DFT results

At the r2SCAN meta-GGA level, Sc₆TcBi₂ (P-62m) shows a G-modulus of 45 GPa and a modulus of elasticity of 111 GPa.
At the HSE06 hybrid DFT level, Ta12MoO33 (C2) shows a mean atomic volume of 13.8 Å^3/atom.